Task: estimate the HSE06 ΔSCF result for a Hf atom (bonded to 6 O at 1.96 to 2.62 Å; 4.6 Å from the defect's centre; 1.7 Å into the amorphous Hf0.5Zr0.5O2 from the interface) at interstitial H (charge +1; 1.7 Å into the amorphous SiO2 from the interface) in a stack of a-Hf0.5Zr0.5O2 on a-SiO2 (remark: atoms' shifts narrowly missed their lab check; one small model of the interface; the frozen core made Hf's shifts 21% too large in test molecules).
Answer: Hf 4f XPS peak shift toward higher binding energy from the average position inside the amorphous Hf0.5Zr0.5O2 before the defect is introduced 0.37 eV

Q: What does HSE06 ΔSCF on r²SCAN geometries give for a pair made of a Hf atom occupying a Si lattice site and an interstitial K atom (Hf_Si–K_i) in low quartz (silica) (charge +1, atom: Hf with 4 O at 1.91 to 1.97 Å, part of the defect) (remark: such values missed their lab check, which had only other elements; the frozen core may make Hf's shifts 10 to 20% too large)?
A: The Hf 4f XPS chemical shift vs. Hf on the Si site (q = 0) is 0.86 eV.

Q: What does HSE06 ΔSCF on r²SCAN geometries give for a pair made of a Hf atom occupying an Y lattice site and an O self-interstitial (Hf_Y–O_i) in cubic yttria (charge +1, on the Y site with 6 O at 2.25 to 2.33 Å, atom: Hf with 7 O at 2.10 to 2.19 Å, part of the defect) (remark: such values missed their lab check, which had only other elements; the frozen core may make Hf's shifts 10 to 20% too large)?
A: The Hf 4f XPS chemical shift vs. Hf on the Y site (q = +1) is -0.10 eV.

Task: estimate the PBEsol ΔSCF on r²SCAN geometries result for a Hf atom (bonded to 7 O at 1.97 to 2.34 Å; bonded to the added O; 2.8 Å into the monoclinic HfO2(010) from the electrode's outer plane) at interstitial O (3.8 Å into the monoclinic HfO2(010) from the electrode's outer plane) in a stack of monoclinic HfO2(010) sandwiched between Mo(110) electrodes with 5.6 additional O atoms/nm² (remark: atoms' shifts narrowly missed their lab check; one small model of the interface; includes a wider rearrangement of the stack; atoms move off their sites; without the defect, a final state screened by an electron from the metal, up to 1 eV under the poorly screened one; a final state screened by an electron from the metal, up to 1 eV under the poorly screened one; the frozen core made Hf's shifts 21% too large in test molecules).
Answer: Hf 4f chemical shift relative to the same atom in the absence of the defect 0.05 eV, ΔEB^initial(Hf 4f) vs. the same atom without the defect -0.13 eV and final-state contribution to the Hf 4f core-level shift relative to the same atom without the defect 0.18 eV

Q: What does PBEsol ΔSCF on r²SCAN geometries give for a pair made of a Nb atom occupying a Hf lattice site and an interstitial H atom (Nb_Hf–H_i) in monoclinic hafnia [P21/c] (charge 0, atom: Hf with 7 O at 2.03 to 2.26 Å, 3.5 Å from the defect) (remark: such values missed their lab check, which had only other elements; the frozen core may make Hf's shifts 10 to 20% too large)?
A: The EB(Hf 4f) − EB(Hf 4f, perfect crystal) is -0.15 eV.

Task: estimate the PBEsol ΔSCF on HSE06 geometries result for a Hf atom (bonded to 6 O at 1.99 to 2.22 Å; 2.4 Å from the defect's centre; 1.7 Å into the amorphous HfO2 from the interface) at an O vacancy (charge +2; 0.1 Å into the amorphous Al2O3 from the interface) in a stack of a-HfO2 on a-Al2O3 (remark: atoms' shifts narrowly missed their lab check; one small model of the interface; includes a wider rearrangement of the stack; atoms move off their sites; a lower structure may be missing; the frozen core made Hf's shifts 21% too large in test molecules).
Answer: Hf 4f XPS peak shift toward higher binding energy from the average position inside the amorphous HfO2 before the defect is introduced 0.46 eV, initial-state component of the Hf 4f binding-energy shift, referenced to the average peak position inside the pristine a-HfO2 0.39 eV and final-state contribution to the Hf 4f core-level shift relative to the mean line inside defect-free amorphous HfO2 0.07 eV

Task: estimate the r²SCAN ΔSCF result for a Hf atom (bonded to 4 O at 2.04 to 2.17 Å, 1 C at 2.07 Å and 1 N at 2.32 Å; bonded to the added C; 2.3 Å into the monoclinic HfO2(010) from the electrode's outer plane) at interstitial C (2.1 Å into the monoclinic HfO2(010) from the electrode's outer plane) in a stack of (010)-oriented monoclinic HfO2 between two (001)-oriented TiN electrodes (remark: atoms' shifts narrowly missed their lab check; one small model of the interface; the stack has a lower, rebuilt form; includes a wider rearrangement of the stack; atoms move off their sites; without the defect, a final state screened by an electron from the metal, up to 1 eV under the poorly screened one; the frozen core made Hf's shifts 21% too large in test molecules).
Answer: Hf 4f chemical shift relative to the same atom in the absence of the defect -0.40 eV

Q: What does HSE06 ΔSCF give for a Hf atom (bonded to 5 O at 1.96 to 2.17 Å; 6.1 Å from the defect's centre; 1.2 Å into the monoclinic HfO2 from the interface) at an O vacancy with added 2 H (charge +4; 0.5 Å into the amorphous SiO2 from the interface) in a stack of (001)-oriented monoclinic HfO2 on amorphous SiO2 (remark: atoms' shifts narrowly missed their lab check; one small model of the interface; atoms move off their sites; the passivant doesn't stay bonded at the defect; the frozen core made Hf's shifts 21% too large in test molecules)?
A: The Hf 4f chemical shift relative to the same atom in the absence of the defect is 1.00 eV.

Q: What does PBEsol ΔSCF on HSE06 geometries give for a Hf atom (bonded to 6 O at 1.98 to 2.28 Å; 3.0 Å from the defect's centre; 1.7 Å into the amorphous HfO2 from the interface) at N on O's site with added H (charge +6; 1.2 Å into the amorphous In3GaZn2O8 from the interface) in a stack of a-HfO2 on a-In3GaZn2O8 (remark: atoms' shifts narrowly missed their lab check; one small model of the interface; includes a wider rearrangement of the stack; atoms move off their sites; the frozen core made Hf's shifts 21% too large in test molecules)?
A: The Hf 4f chemical shift relative to the same atom in the absence of the defect is 1.32 eV, the ΔEB^initial(Hf 4f) vs. the same atom without the defect is 1.31 eV and the final-state contribution to the Hf 4f core-level shift relative to the same atom without the defect is 0.01 eV.

Task: estimate the HSE06 ΔSCF result for a Hf atom (bonded to 7 O at 2.01 to 2.39 Å; 2.3 Å from the defect's centre; 2.0 Å into the amorphous HfO2 from the SiO2/HfO2 interface nearest the channel's upper face) at an O vacancy (charge +2; 3.5 Å into the amorphous HfO2 from the SiO2/HfO2 interface nearest the channel's upper face) in a stack of HfO2/SiO2/(001) Si heterostructure (remark: atoms' shifts narrowly missed their lab check; one small model of the interface; atoms move off their sites; the defect has rebonded away from its first site; a final state kept from drawing electrons into an empty level; the frozen core made Hf's shifts 21% too large in test molecules).
Answer: Hf 4f XPS peak shift toward higher binding energy from the average position inside the amorphous HfO2 before the defect is introduced 0.59 eV

Task: estimate the r²SCAN ΔSCF on HSE06 geometries result for a Hf atom (bonded to 6 O at 1.97 to 2.41 Å; 4.3 Å from the defect's centre; 0.7 Å into the amorphous SiO2 from the SiO2/Hf0.5Zr0.5O2 interface nearest the channel's lower face) at interstitial H (charge +1; 2.8 Å into the amorphous SiO2 from the SiO2/Hf0.5Zr0.5O2 interface nearest the channel's lower face) in a stack of Hf0.5Zr0.5O2/SiO2 on Si(001) (remark: atoms' shifts narrowly missed their lab check; one small model of the interface; a final state kept from drawing electrons into an empty level; the frozen core made Hf's shifts 21% too large in test molecules; includes this model's interface dipole).
Answer: Hf 4f XPS peak shift toward higher binding energy from the average position inside the amorphous Hf0.5Zr0.5O2 before the defect is introduced 0.93 eV

Q: What does r²SCAN ΔSCF on HSE06 geometries give for a Hf atom (bonded to 6 O at 2.02 to 2.35 Å; bonded to the added O; 0.5 Å into the amorphous HfO2 from the interface) at interstitial O (charge 0; 0.5 Å into the amorphous HfO2 from the interface) in a stack of a-HfO2 on a-InGaZnO4 (remark: atoms' shifts narrowly missed their lab check; one small model of the interface; the frozen core made Hf's shifts 21% too large in test molecules)?
A: The Hf 4f XPS peak shift toward higher binding energy from the average position inside the amorphous HfO2 before the defect is introduced is 0.42 eV.

Task: estimate the LAK ΔSCF on r²SCAN geometries result for a Hf atom (bonded to 6 O at 2.06 to 2.36 Å and 1 N at 2.51 Å; 2.6 Å from the defect's centre; 2.9 Å into the amorphous HfO2 from the electrode's outer plane) at H on O's site (1.9 Å into the amorphous HfO2 from the electrode's outer plane) in a stack of TaN(001)–amorphous HfO2–TaN(001) junction with O added at an areal density of 4.8 nm⁻² (remark: atoms' shifts narrowly missed their lab check; one small model of the interface; the stack has a lower, rebuilt form; includes a wider rearrangement of the stack; atoms move off their sites; without the defect, a final state screened by an electron from the metal, up to 1 eV under the poorly screened one; the frozen core made Hf's shifts 21% too large in test molecules).
Answer: Hf 4f chemical shift relative to the same atom in the absence of the defect 0.15 eV

Q: What does PBEsol ΔSCF on r²SCAN geometries give for a Hf atom (bonded to 6 O at 2.03 to 2.37 Å and 1 H at 2.17 Å; bonded to the added H; 3.0 Å into the amorphous HfO2 from the electrode's outer plane) at H on O's site (1.3 Å outside the electrode's outer plane) in a stack of amorphous HfO2 between W(110) electrodes with 6.2 more O per nm² (remark: atoms' shifts narrowly missed their lab check; one small model of the interface; the stack has a lower, rebuilt form; without the defect, a final state screened by an electron from the metal, up to 1 eV under the poorly screened one; a final state screened by an electron from the metal, up to 1 eV under the poorly screened one; the frozen core made Hf's shifts 21% too large in test molecules)?
A: The Hf 4f chemical shift relative to the same atom in the absence of the defect is -0.15 eV, the ΔEB^initial(Hf 4f) vs. the same atom without the defect is 0.11 eV and the final-state contribution to the Hf 4f core-level shift relative to the same atom without the defect is -0.26 eV.

Task: estimate the r²SCAN ΔSCF on HSE06 geometries result for a Hf atom (bonded to 6 O at 2.06 to 2.42 Å; 2.1 Å from the defect's centre; 6.8 Å into the amorphous HfO2 from the interface) at an O vacancy (charge 0; 5.3 Å into the amorphous HfO2 from the interface) in a stack of HfO2 on (001)-oriented Si (remark: atoms' shifts narrowly missed their lab check; one small model of the interface; the frozen core made Hf's shifts 21% too large in test molecules).
Answer: Hf 4f XPS peak shift toward higher binding energy from the average position inside the amorphous HfO2 before the defect is introduced -0.60 eV

Q: What does HSE06 ΔSCF on HSE06+D3(BJ) geometries give for a Hf atom (bonded to 5 O at 2.00 to 2.11 Å; 2.0 Å from the defect's centre; 6.2 Å into the amorphous HfO2 from the interface) at an O vacancy (charge 0; 6.4 Å into the amorphous HfO2 from the interface) in a stack of monolayer WSe2 capped with amorphous HfO2 (remark: atoms' shifts narrowly missed their lab check; one small model of the interface; the frozen core made Hf's shifts 21% too large in test molecules)?
A: The Hf 4f XPS peak shift toward higher binding energy from the average position inside the amorphous HfO2 before the defect is introduced is -0.66 eV.

Q: What does PBEsol ΔSCF on HSE06+D3(BJ) geometries give for a Hf atom (bonded to 5 O at 1.91 to 2.18 Å and 1 Cl at 2.74 Å; bonded to the added Cl; 2.3 Å into the amorphous HfO2 from the interface) at an O dangling bond (backed by two Hf) with Cl in place of the O (charge 0; 1.0 Å into the amorphous HfO2 from the interface) in a stack of monolayer WS2 capped with amorphous HfO2 (remark: atoms' shifts narrowly missed their lab check; one small model of the interface; the frozen core made Hf's shifts 21% too large in test molecules)?
A: The Hf 4f chemical shift relative to the same atom in the absence of the defect is -0.02 eV, the ΔEB^initial(Hf 4f) vs. the same atom without the defect is 0.02 eV and the final-state contribution to the Hf 4f core-level shift relative to the same atom without the defect is -0.04 eV.

Task: estimate the HSE06 ΔSCF on r²SCAN geometries result for a pair made of a Hf atom occupying a Ga lattice site and a Li atom occupying a Ga lattice site (Hf_Ga–Li_Ga) in monoclinic gallium(III) oxide (charge -1, on the Ga site with 6 O at 1.94 to 2.07 Å, atom: Hf with 6 O at 1.94 to 2.24 Å, part of the defect) (remark: such values missed their lab check, which had only other elements; the frozen core may make Hf's shifts 10 to 20% too large).
Answer: Hf 4f XPS chemical shift vs. Hf on the Ga site (q = +1) -1.12 eV

Q: What does HSE06 ΔSCF give for a Hf atom (bonded to 7 O at 1.97 to 2.82 Å and 1 Cl at 3.03 Å; bonded to the added Cl; 2.0 Å into the amorphous HfO2 from the interface) at a Ge dangling bond (backed by three Ge) with added Cl (charge 0; 0.2 Å into the amorphous HfO2 from the interface) in a stack of HfO2 on (001)-oriented Ge (remark: atoms' shifts narrowly missed their lab check; one small model of the interface; includes a wider rearrangement of the stack; the frozen core made Hf's shifts 21% too large in test molecules)?
A: The Hf 4f XPS peak shift toward higher binding energy from the average position inside the amorphous HfO2 before the defect is introduced is 0.61 eV.

Task: estimate the PBEsol ΔSCF on HSE06 geometries result for a Hf atom (bonded to 4 O at 2.07 to 2.12 Å and 3 N at 2.42 to 2.61 Å; 2.6 Å from the defect's centre; 0.8 Å into the amorphous HfO2 from the interface at the N face (000-1) of GaN) at an N dangling bond (backed by three Ga) (charge -1; 0.9 Å into the GaN from the interface at the N face (000-1) of GaN) in a stack of HfO2/GaN(0001) stack (remark: atoms' shifts narrowly missed their lab check; one small model of the interface; the frozen core made Hf's shifts 21% too large in test molecules).
Answer: Hf 4f chemical shift relative to the same atom in the absence of the defect -0.16 eV, ΔEB^initial(Hf 4f) vs. the same atom without the defect -0.14 eV and final-state contribution to the Hf 4f core-level shift relative to the same atom without the defect -0.02 eV

Q: What does r²SCAN ΔSCF on HSE06+D3(BJ) geometries give for a Hf atom (bonded to 7 O at 2.01 to 2.73 Å; 2.5 Å from the defect's centre; 5.3 Å into the amorphous HfO2 from the interface) at an O vacancy (charge +2; 5.1 Å into the amorphous HfO2 from the interface) in a stack of monolayer MoS2 capped with amorphous HfO2 (remark: atoms' shifts narrowly missed their lab check; one small model of the interface; includes a wider rearrangement of the stack; the frozen core made Hf's shifts 21% too large in test molecules)?
A: The Hf 4f XPS peak shift toward higher binding energy from the average position inside the amorphous HfO2 before the defect is introduced is 0.54 eV.